First-principles data

According to scalar-relativistic ωB97M-V, the Li–Cu pair (neutral atoms, isolated) (for the lowest-energy unrestricted determinant found) (remark: unlike r2SCAN's) has a difference between the numbers of majority- and minority-spin electrons at 0.25 Å of 0.00, a difference between the numbers of majority- and minority-spin electrons at 0.3 Å of 0.00, a difference between the numbers of majority- and minority-spin electrons at 0.35 Å of 0.00, a difference between the numbers of majority- and minority-spin electrons at 0.4 Å of 0.00, a difference between the numbers of majority- and minority-spin electrons at 0.45 Å of 0.00 and a difference between the numbers of majority- and minority-spin electrons at 0.5 Å of 0.00.
According to scalar-relativistic r2SCAN, an isolated pair of neutral K and Tl atoms (lowest electronic state found, spin-unrestricted) has a difference between the numbers of majority- and minority-spin electrons at 2.2 Å of 2, a difference between the numbers of majority- and minority-spin electrons at 2.4 Å of 2, a difference between the numbers of majority- and minority-spin electrons at 2.6 Å of 2, a difference between the numbers of majority- and minority-spin electrons at 2.8 Å of 2 and a difference between the numbers of majority- and minority-spin electrons at 3 Å of 2.
At the scalar-relativistic r2SCAN level, the Ar–In pair (neutral atoms, isolated) (for the lowest-energy unrestricted determinant found) shows a difference between the numbers of majority- and minority-spin electrons at 0.25 Å of 1, a difference between the numbers of majority- and minority-spin electrons at 0.3 Å of 1, a difference between the numbers of majority- and minority-spin electrons at 0.35 Å of 1, a difference between the numbers of majority- and minority-spin electrons at 0.4 Å of 1, a difference between the numbers of majority- and minority-spin electrons at 0.45 Å of 3 and a difference between the numbers of majority- and minority-spin electrons at 0.5 Å of 3.
At the scalar-relativistic r2SCAN level, a free neutral Sb atom (lowest spin-unrestricted state found) shows a net number of unpaired spins of 3 and a highest occupied orbital energy of -5.83 eV.
According to scalar-relativistic r2SCAN, the As–Br pair (neutral atoms, isolated) (for the lowest-energy unrestricted determinant found) has a difference between the numbers of majority- and minority-spin electrons at 0.6 Å of 4, a difference between the numbers of majority- and minority-spin electrons at 0.7 Å of 2, a difference between the numbers of majority- and minority-spin electrons at 0.8 Å of 2, a difference between the numbers of majority- and minority-spin electrons at 0.9 Å of 2, a difference between the numbers of majority- and minority-spin electrons at 1 Å of 2 and a difference between the numbers of majority- and minority-spin electrons at 1.1 Å of 2.
According to scalar-relativistic r2SCAN, the Si–Ca pair (neutral atoms, isolated) (for the lowest-energy unrestricted determinant found) has a difference between the numbers of majority- and minority-spin electrons at 0.45 Å of 0.00, a difference between the numbers of majority- and minority-spin electrons at 0.5 Å of 0.00, a difference between the numbers of majority- and minority-spin electrons at 0.6 Å of 0.00, a difference between the numbers of majority- and minority-spin electrons at 0.7 Å of 0.00, a difference between the numbers of majority- and minority-spin electrons at 0.8 Å of 4 and a difference between the numbers of majority- and minority-spin electrons at 0.9 Å of 4.
According to scalar-relativistic r2SCAN, the Co–Rb pair (neutral atoms, isolated) (for the lowest-energy unrestricted determinant found) has a difference between the numbers of majority- and minority-spin electrons at 0.7 Å of 2, a difference between the numbers of majority- and minority-spin electrons at 0.8 Å of 0.00, a difference between the numbers of majority- and minority-spin electrons at 0.9 Å of 0.00, a difference between the numbers of majority- and minority-spin electrons at 1 Å of 0.00, a difference between the numbers of majority- and minority-spin electrons at 1.1 Å of 0.00 and a difference between the numbers of majority- and minority-spin electrons at 1.2 Å of 0.00.
At the scalar-relativistic MP2 level, an isolated pair of neutral Cr and Hf atoms (lowest electronic state found, spin-unrestricted) (remark: unlike r2SCAN's) shows a difference between the numbers of majority- and minority-spin electrons at 0.35 Å of 0.00.
According to scalar-relativistic r2SCAN, the Ca–Ba pair (neutral atoms, isolated) (for the lowest-energy unrestricted determinant found) (remark: the basis may hold a barely bound electron too tightly) has a difference between the numbers of majority- and minority-spin electrons at 0.6 Å of 2.
At the scalar-relativistic Hartree-Fock level, the Co–Cu pair (neutral atoms, isolated) (for the lowest-energy unrestricted determinant found) (remark: unlike r2SCAN's) shows a difference between the numbers of majority- and minority-spin electrons at 1.6 Å of 4, a difference between the numbers of majority- and minority-spin electrons at 1.8 Å of 4 and a difference between the numbers of majority- and minority-spin electrons at 2 Å of 4.
At the scalar-relativistic r2SCAN level, an isolated pair of neutral Cu and Lu atoms (lowest electronic state found, spin-unrestricted) shows a difference between the numbers of majority- and minority-spin electrons at 0.8 Å of 2, a difference between the numbers of majority- and minority-spin electrons at 0.9 Å of 2, a difference between the numbers of majority- and minority-spin electrons at 1 Å of 2, a difference between the numbers of majority- and minority-spin electrons at 1.1 Å of 2, a difference between the numbers of majority- and minority-spin electrons at 1.2 Å of 2 and a difference between the numbers of majority- and minority-spin electrons at 1.3 Å of 2.
According to scalar-relativistic ωB97M-V, an isolated pair of neutral Br and Te atoms (lowest electronic state found, spin-unrestricted) (remark: unlike r2SCAN's) has a difference between the numbers of majority- and minority-spin electrons at 0.6 Å of 3 and a difference between the numbers of majority- and minority-spin electrons at 0.7 Å of 1.